DFT results

crystal, symmetry, system, functional, remark, result
MoReO6, "P4/mmm, No. 123", -, LAK, -, density of states within about 0.2 eV of the Fermi energy 0.163 states/eV per atom
ReWS3Te, "P3m1, No. 156", -, vdW-DF-C09, -, density of states within about 0.2 eV of the Fermi energy 0.447 states/eV per atom
RuW, "P4/mmm, No. 123", constrained to the NbRu lattice, DFT-r2SCAN, -, density of states within about 0.2 eV of the Fermi energy 1.431 states/eV per atom; mean Fermi velocity ⟨v_F⟩ 4.027 10⁵ m/s
Ni3CoB2, "Fmm2, No. 42", "(001) in-plane biaxial strain of +1.5%, no out-of-plane cell relaxation", DFT (LDA), -, density of states within about 0.2 eV of the Fermi energy 0.766 states/eV per atom; spin polarisation in the vicinity of the Fermi level -15.19 %; max. atomic spin moment m_s 0.587 Bohr magnetons
AlTiY2O6, "Fm-3m, No. 225", -, DFT-PBEsol, -, density of states within about 0.2 eV of the Fermi energy 0.426 states/eV per atom; spin polarisation in the vicinity of the Fermi level 47.59 %; max. atomic spin moment m_s 0.386 Bohr magnetons
AuNa2, "I4/mcm, No. 140", -, revPBE, doubtful, density of states within about 0.2 eV of the Fermi energy 0.320 states/eV per atom
SnZr4Hf3, "Pmm2, No. 25", uniaxial strain ∥ [001]: +3%, RPBE, -, density of states within about 0.2 eV of the Fermi energy 0.975 states/eV per atom
Al5CuPt2, "Pm, No. 6", -, DFT-r2SCAN, -, density of states within about 0.2 eV of the Fermi energy 0.286 states/eV per atom
VMnC2, "P-6m2, No. 187", uniaxial strain ∥ [0001]: -3%, DFT-PBEsol, -, density of states within about 0.2 eV of the Fermi energy 0.457 states/eV per atom; mean Fermi velocity ⟨v_F⟩ 2.338 10⁵ m/s; elastic strain energy 16.77 meV/atom; stress along the uniaxial loading direction (positive for tension) -21.39 GPa
Ni2PtCoRu4, "P4/mmm, No. 123", -, vdW-DF, -, density of states within about 0.2 eV of the Fermi energy 1.423 states/eV per atom; spin polarisation in the vicinity of the Fermi level -8.70 %; max. atomic spin moment m_s 1.158 Bohr magnetons
AlGaO3, "Pm-3m, No. 221", -, DFT-r2SCAN, -, density of states within about 0.2 eV of the Fermi energy 0.371 states/eV per atom
ZrTi4N5, I4/m, -, DFT-PBE, -, density of states within about 0.2 eV of the Fermi energy 0.430 states/eV per atom
NbIr, Pmma, on the lattice of WIr, DFT-PBEsol, -, density of states within about 0.2 eV of the Fermi energy 0.920 states/eV per atom; isotropically averaged Drude plasma energy 6.841 eV; orientation-averaged ρλ product 6.474 10⁻¹⁶ Ω m²
IrTi3Si4, "Pm, No. 6", uniaxial strain ∥ [100]: -0.75%, DFT-r2SCAN, -, density of states within about 0.2 eV of the Fermi energy 0.512 states/eV per atom; elastic strain energy 0.630 meV/atom; stress along the uniaxial loading direction (positive for tension) -1.696 GPa
TaMoSe4, -, "sheet, -1% uniaxial strain in its plane, at right angles to a shortest lattice vector", LDA (VWN), -, density of states within about 0.2 eV of the Fermi energy 0.588 states/eV per atom
NiAl, "R-3m, No. 166", constrained to the AlCu lattice, DFT-PBEsol, -, density of states within about 0.2 eV of the Fermi energy 0.469 states/eV per atom; mean Fermi velocity ⟨v_F⟩ 5.630 10⁵ m/s; max. atomic spin moment m_s 0.000 Bohr magnetons
α-Pt2Si, -, biaxially strained by +2.4% in the (110) plane, WC, -, density of states within about 0.2 eV of the Fermi energy 0.261 states/eV per atom; mean Fermi velocity ⟨v_F⟩ 10.35 10⁵ m/s
Ir2La, "Fd-3m, No. 227", "+2.4% [110] uniaxial strain, lateral dimensions fixed", DFT (LDA), doubtful, density of states within about 0.2 eV of the Fermi energy 0.590 states/eV per atom
CuTe, "F-43m, No. 216", -, DFT-PBEsol, -, density of states within about 0.2 eV of the Fermi energy 0.718 states/eV per atom; mean Fermi velocity ⟨v_F⟩ 6.431 10⁵ m/s; arithmetic mean of the Voigt and Reuss shear moduli 6.79 GPa; VRH Young's modulus 19.69 GPa; single-crystal elastic constant C11 69.52 GPa; single-crystal elastic constant C12 63.52 GPa
A15 Nb3Ge, -, -, DFT-PBEsol, -, density of states within about 0.2 eV of the Fermi energy 1.373 states/eV per atom
MoNb2Zr2C5, "R-3m, No. 166", biaxially strained by +3% in the (11-20) plane, DFT-PBE, -, density of states within about 0.2 eV of the Fermi energy 0.370 states/eV per atom; elastic strain energy 34.47 meV/atom; mean in-plane stress (negative in compression) 15.14 GPa
Mo6TaTi, "P4/mmm, No. 123", -, revPBE, -, density of states within about 0.2 eV of the Fermi energy 0.581 states/eV per atom
WC-type VN, P-6m2, -, DFT-PBE, doubtful, density of states within about 0.2 eV of the Fermi energy 0.154 states/eV per atom
SnIn2Ag4Sb, "Pmm2, No. 25", at 1.5 GPa, PBE+D3, -, density of states within about 0.2 eV of the Fermi energy 0.384 states/eV per atom
Ge2V2Te5, "P-3m1, No. 164", constrained to the Ge2Sb2Te5 lattice, rev-vdW-DF2, doubtful, density of states within about 0.2 eV of the Fermi energy 0.631 states/eV per atom
InGe2GaSe5, P3m1, -, rVV10, doubtful, density of states within about 0.2 eV of the Fermi energy 0.103 states/eV per atom
bcc Mo, -, -, RPBE, -, density of states within about 0.2 eV of the Fermi energy 0.622 states/eV per atom; mean Fermi velocity ⟨v_F⟩ 8.034 10⁵ m/s
AlZr3Ta2, "R32, No. 155", constrained to the Hf2Zr3Al lattice, DFT-PBE, -, density of states within about 0.2 eV of the Fermi energy 1.165 states/eV per atom
CdSr2TeS6, "I4/m, No. 87", -, DFT-PBEsol, -, density of states within about 0.2 eV of the Fermi energy 0.175 states/eV per atom
NbZrHfS6, "P3m1, No. 156", sheared by +1.2% between the [1-100] and [11-20] axes, PBE+D3(BJ), -, density of states within about 0.2 eV of the Fermi energy 0.296 states/eV per atom; elastic strain energy 0.540 meV/atom; shear stress τ 0.715 GPa
GaSe, "P6_3/mmc, No. 194", -, DFT-PBE, -, density of states within about 0.2 eV of the Fermi energy 0.302 states/eV per atom
FeTiH2, "Pmma, No. 51", -, PW91, -, density of states within about 0.2 eV of the Fermi energy 0.714 states/eV per atom; spin polarisation in the vicinity of the Fermi level -12.71 %; max. atomic spin moment m_s 0.970 Bohr magnetons